Computed values

## unpassivated Si(111) surface in the 2×2 adatom–rest-atom structure, surface Si atom (bonded to 3 Si, and to Zr of the adsorbate; 1.1 Å below the adsorbate-free surface's top heavy atom) beside reacted ZrCl4 (split into Cl3Zr (on Si) and Cl (on Si)), surface concentration Γ = 0.65 nm⁻²
r2SCAN ΔSCF on r2SCAN+rVV10 geometries results
remark: its lab check passed, but had no case like this; the real surface's full reconstruction is left out; other products may be lower
Si 2p3/2 core ionization energy (relative to the vacuum level of the surface with no adsorbate, calibrated using one experimental peak): 103.89 eV
Si 2p3/2 CLS relative to the substrate component: -0.19 eV
Si 2p3/2 initial-state shift vs. the substrate line: -0.11 eV
final-state term of ΔEB(Si 2p3/2) relative to the substrate peak: -0.08 eV